compound & symmetry & functional & number of 5p electrons per barium atom in filled states & occupied Ba 5p band center relative to the valence band maximum [eV] & number of 6s electrons per lead atom in filled states & occupied Pb 6s band center relative to the valence band maximum [eV] & number of 6p electrons per lead atom in filled states & number of 3p electrons per chlorine atom in filled states \\
\hline
BaPb2Cl6 & P-31m & r²SCAN+rVV10 & 6.0 & -11.23 & 2.0 & -5.78 & 1.2 & 5.6 \\